Calculated properties

When trigonal Mo3N4Ti (P-3m1, No. 164) is calculated with PET-OMAD-S (machine-learned potential), the B_0 is 324 GPa.
When the trigonal As2CoNi(11-20) surface (P-3m1, No. 164) (7.2 Å thin film) is calculated with vdW-DF-C09, the density of states N(E) averaged over approximately E_F ± 0.2 eV is 0.634 states/eV per atom.
We ran MACE-MPA-0 (machine-learned potential) on a neutral interstitial O atom (O_i) in hcp rhenium (P63/mmc, No. 194) (vs. pure elements, 36 atoms/cell) and found that its formation energy E_f is 1.57 eV.
When Be substituting for Al (site 2 of 2) in Al3BN4 (P-42m) (under +2.4% of biaxial strain in the (001) plane, 1 in 12) is calculated with HSEsol, the calculated largest gap near E_F is 3.760 eV and the calculated HOMO-LUMO energy gap ΔE_HL is 0.000 eV.
We ran HSE06 on the (11-20) surface of Sc3C2F (P-3m1) (5.0 Å film) and found that its E_vac − E_VBM is 3.63 eV.
When a two-dimensional (2D) nanosheet of monoclinic S3SeW2 (Cm, No. 8) (3 ML) is calculated with optB88-vdW, the calculated bandgap energy is 0.76 eV.
When the α-PbO2-type titanium dioxide(001) surface (7.4 Å thin film) is calculated with PBE, the average nearest-neighbour interatomic distance is 1.857 angstrom, the geometric slab thickness excluding atomic radii is 6.452 angstrom and the smallest interatomic separation is 1.792 angstrom.
When the monoclinic CoFe3NiPd(010) surface (Cm, No. 8) (3.6 Å thin film) is calculated with r2SCAN (remark: doubtful: it includes the strain energy of another functional's geometry), the surface energy γ is 2.24 J/m².
When a Cd dopant on an Al site (CdAl) in trigonal AlAsGa2N2 (P3m1, No. 156) (1/4 substitution) is calculated with PBEsol, the substitutional energy is 1.81 eV.
When tetragonal AuCsO (I4/mmm, No. 139) is calculated with PBEsol, the arithmetic mean of the Voigt and Reuss shear moduli is 9.88 GPa, the VRH-averaged elastic modulus E is 26.33 GPa, the C11 is 45.54 GPa, the C12 is 19.21 GPa, the C13 is 14.20 GPa and the C33 is 49.61 GPa.
When monoclinic Ga3InTe8Zn2 (C2, No. 5) is calculated with PBEsol, the atomic volume is 30.4 Å3/atom.
When the rhombohedral AsHg2I(11-20) surface (R3m, No. 160) (8.9 Å thin film) is calculated with LDA, the E_vac − E_CBM is 4.27 eV.